DFT results

unpassivated Si(111) surface in the 2×2 adatom–rest-atom structure, surface Si atom (bonded to 3 Si, and to Cl of the adsorbate; 0.2 Å above the adsorbate-free surface's top heavy atom) beside reacted SiCl4 (split into Cl3Si (on Si) and Cl (on Si)), surface coverage 0.65 nm⁻² / r2SCAN+rVV10 (remark: the real surface's full reconstruction is left out; other products may be lower) / d(Si–Si) 2.46 angstrom / substrate–adsorbate bond distance d(Si–Cl) 2.07 angstrom